- Pr4Si2O7Se3 (space group I41/amd): r2SCAN mean Bader basin volume V_Bader of Pr 18.0 Å³, mean Bader basin volume V_Bader of Si 2.8 Å³, mean Bader basin volume V_Bader of O 14.3 Å³, mean Bader basin volume V_Bader of Se 31.4 Å³
- PtGa (space group P63/mmc): r2SCAN mean Bader basin volume V_Bader of Pt 21.3 Å³, mean Bader basin volume V_Bader of Ga 12.4 Å³
- double perovskite LiSr2ReO6 (space group Fm-3m): r2SCAN mean Bader basin volume V_Bader of Li 2.8 Å³, mean Bader basin volume V_Bader of Sr 15.9 Å³, mean Bader basin volume V_Bader of Re 8.2 Å³, mean Bader basin volume V_Bader of O 13.0 Å³
- TlSrYCl6 (space group P-31c): r2SCAN+rVV10 mean Bader basin volume V_Bader of Tl 33.1 Å³, mean Bader basin volume V_Bader of Sr 19.1 Å³, mean Bader basin volume V_Bader of Y 13.9 Å³, mean Bader basin volume V_Bader of Cl 36.3 Å³
- K2LaCeS4 (space group P2/m): r2SCAN+rVV10 mean Bader basin volume V_Bader of K 21.3 Å³, mean Bader basin volume V_Bader of La 21.4 Å³, mean Bader basin volume V_Bader of Ce 20.7 Å³, mean Bader basin volume V_Bader of S 35.4 Å³
- Ba6Y2Ga4O15 (space group P2/c): r2SCAN mean Bader basin volume V_Bader of Ba 23.9 Å³, mean Bader basin volume V_Bader of Y 12.1 Å³, mean Bader basin volume V_Bader of Ga 9.1 Å³, mean Bader basin volume V_Bader of O 15.7 Å³
- Cs3KMg2F9 (space group P-3m1): r2SCAN mean Bader basin volume V_Bader of Cs 31.1 Å³, mean Bader basin volume V_Bader of K 17.2 Å³, mean Bader basin volume V_Bader of Mg 4.6 Å³, mean Bader basin volume V_Bader of F 14.9 Å³
- RbAgZrSe3 (space group P21/m): r2SCAN+rVV10 mean Bader basin volume V_Bader of Rb 27.6 Å³, mean Bader basin volume V_Bader of Ag 19.6 Å³, mean Bader basin volume V_Bader of Zr 13.5 Å³, mean Bader basin volume V_Bader of Se 33.4 Å³
- C16H18CuN4O12 (space group P-1): r2SCAN+rVV10 mean Bader basin volume V_Bader of N 14.0 Å³, mean Bader basin volume V_Bader of H 3.4 Å³, mean Bader basin volume V_Bader of Cu 9.6 Å³, mean Bader basin volume V_Bader of C 7.9 Å³, mean Bader basin volume V_Bader of O 16.0 Å³
- Th4GeAsTe2 (space group P2/m): r2SCAN+rVV10 mean Bader basin volume V_Bader of Th 25.1 Å³, mean Bader basin volume V_Bader of Ge 30.3 Å³, mean Bader basin volume V_Bader of As 29.9 Å³, mean Bader basin volume V_Bader of Te 37.8 Å³
- Hf6FeAs2 (space group P-62m): r2SCAN mean Bader basin volume V_Bader of Hf 16.8 Å³, mean Bader basin volume V_Bader of Fe 19.7 Å³, mean Bader basin volume V_Bader of As 24.0 Å³
- La2Ir4AlSn3 (space group P-4m2): r2SCAN mean Bader basin volume V_Bader of La 21.7 Å³, mean Bader basin volume V_Bader of Ir 26.3 Å³, mean Bader basin volume V_Bader of Al 8.2 Å³, mean Bader basin volume V_Bader of Sn 18.6 Å³